First-principles data

| formula | space group | case | theory | result |
|---|---|---|---|---|
| Zn5N3 | R-3 | - | DFT-r2SCAN | crystallographic density Dx 6.38 g/cc; signed distance to the hull of all other phases (positive above) 75 meV per atom; E_coh per atom 2.67 eV per atom; Fermi-level density of states 0.16 per eV per atom |
| Cr2CN | P63/mmc | (10-11) surface | DFT-r2SCAN | E_surf 2.00 J m⁻² |
| tetragonal Mo2PdCu | P4/nmm | - | PET-MAD, harmonic, on a structure that the potential relaxed and DFT didn't | minimum optical mode frequency at Γ from a machine-learning force field (MLFF, imaginary modes negative) 8 1/cm; highest Γ-point phonon frequency without LO-TO splitting (machine-learning potential) 229 1/cm; minimum phonon frequency over cell-doubling q-points with a machine-learned interatomic potential (negative values denote imaginary frequencies) -52 1/cm; most negative phonon frequency (MLIP, 0 if no imaginary modes) -52 1/cm; highest phonon wavenumber calculated with a machine-learning force field 243 1/cm |
| orthorhombic CuCrO4 | Cmcm | - | DFT-r2SCAN | B0 82 GPa |
| orthorhombic Ir4As3 | Pnma | - | DFT-r2SCAN | volume 16.0 Å^3/atom |
| tetragonal LiLuO2 | I41/amd | - | a fit to the RPA's screening (on r2SCAN's bands) | inverse screening length 1.42 Å⁻¹ |
| monoclinic HfSe2S (102) | P21/m | - | r2SCAN+rVV10 | E_surf 0.33 J m⁻² |
| orthorhombic ScAlMo2Sb2O12 | Cmmm | - | r2SCAN+rVV10 | enthalpy of formation -2.36 eV per atom |
| rhombohedral MgBe6C2N2 | R-3m | - | DFT-r2SCAN | net spin moment 0.00 μB/atom |
| trigonal MgBe2As2 | P-3m1 | - | DFT-r2SCAN | enthalpy of formation -0.44 eV per atom |
| monoclinic BiPtO4 | P2 | - | r2SCAN+rVV10 | volume 12.4 Å^3/atom |
| Y7Mg2H10 | I4/mmm | (105) surface | DFT-r2SCAN | E_surf 1.02 J m⁻² |
| monoclinic Cu2MgCdO4 | C2/m | - | DFT-r2SCAN | enthalpy of formation -1.36 eV per atom |
| triclinic Zn2SnO3(CO3) | P-1 | - | r2SCAN+rVV10 | volume 10.8 Å^3/atom |
| tetragonal Bi2AlO5 | P4/mmm | - | r2SCAN+rVV10 | volume 13.2 Å^3/atom |
| tetragonal MnRuGa | I-4m2 | - | DFT-r2SCAN | B0 126 GPa |